* Pb11HgSn4Te16 (space group Cm, #8): HSEsol mass density 7.87 g/cm³, signed distance to the hull of all other phases (positive above) 22 meV atom⁻¹
* Nb2CS MAX phase: r2SCAN magnetic moment 0.00 Bohr magnetons per atom
* Ga2AlAsTe3 (space group Cm, #8): HSE06 computed bandgap energy 1.26 eV
* PbSb2Te4 (space group R-3m): r2SCAN+rVV10 B_0 33 GPa
* aluminium orthovanadate (space group Cmcm, #63): HSE06 computed bandgap energy 4.88 eV
* BaSr3Ga8(SeO3)16 (space group P1, #1): HSE06 computed bandgap energy 5.78 eV
* Y2Sc4O9 (space group P-3c1, #165): r2SCAN computed bandgap energy 4.69 eV
* ThTi2O6 (space group C2/m): r2SCAN+U mass density 6.04 g/cm³, signed distance to the hull of all other phases (positive above) 2 meV atom⁻¹; vs measured: density 6 g/cm³ (β, brannerite, single crystal, directly measured)
* Mn3Co4Al (211) surface (space group I4/mmm, #139): r2SCAN γ_surf 2.40 J/m2
* K2TeSe2 (space group Cmc2_1, #36): r2SCAN+rVV10 mean atomic volume 31.3 Å^3/atom
* ZrGe2O6 (space group P-31m, #162): HSEsol formation energy from the elements -2.42 eV/atom
* Sr3CaS4 (space group Cmmm, #65), V(S)^× defect, S-rich conditions: r2SCAN formation enthalpy 5.35 eV
* InSbSe (space group R-3m, #166): optB86b-vdW mass density 5.47 g/cm³, signed distance to the hull of all other phases (positive above) 216 meV atom⁻¹, DOS at the Fermi level 0.75 per eV per atom
* monoclinic divanadium trioxide: r2SCAN+U (remark: the magnetic order is undecided) magnetic moment 0.00 Bohr magnetons per atom
* BaCu2GeSe4 (space group P3_121, #152), H(i) defect: r2SCAN+rVV10, against HSE06's band edges depth of the defect's deepest level from the nearer band edge 0.70 eV, donor CTL below the CB minimum 0.97 eV, acceptor CTL w.r.t. VBM 0.70 eV, E_f(H_i⁺, E_F = E_VBM) 0.98 eV
* Cu2HgSnTeS3 (space group Cm), (010) surface: RPBE RPBE-calculated hydrogen adsorption energy ΔE_H* 0.20 eV
* LuIn31Se32S16 (space group Cm, #8): HSEsol computed band gap including spin-orbit coupling 2.26 eV, mass density 4.25 g/cm³, signed distance to the hull of all other phases (positive above) 70 meV atom⁻¹
* Mo5Ge3C (space group P6_3/mcm, #193): r2SCAN mass density 9.34 g/cm³, signed distance to the hull of all other phases (positive above) 78 meV atom⁻¹, crystal binding energy relative to isolated atoms 5.34 eV/atom, DOS at the Fermi level 0.65 per eV per atom
* YNi3P2 (space group C2/m, #12): r2SCAN mass density 6.79 g/cm³, signed distance to the hull of all other phases (positive above) 9 meV atom⁻¹, crystal binding energy relative to isolated atoms 5.13 eV/atom, DOS at the Fermi level 0.50 per eV per atom
* Hg16Cd15MoO16Se16 (space group P1, #1): r2SCAN mass density 7.79 g/cm³, signed distance to the hull of all other phases (positive above) 185 meV atom⁻¹, crystal binding energy relative to isolated atoms 2.43 eV/atom, DOS at the Fermi level 0.04 per eV per atom
* AgPtO2 (space group P2/m): r2SCAN formation energy from the elements -0.44 eV/atom
* TiO2-II (space group Pbcn), (110) surface: r2SCAN+rVV10 γ_surf 1.36 J/m2; vs measured: TiO2 (rutile, P42/mnm): mean surface energy 2.2 J/m² (anhydrous surface)
* Mg4V2O9 (space group P-3c1): r2SCAN r2SCAN-calculated ε_inf 4.56
* Hf3GaN (space group Cmcm, #63): PBEsol mass density 12.82 g/cm³, signed distance to the hull of all other phases (positive above) -48 meV atom⁻¹, DOS at the Fermi level 0.48 per eV per atom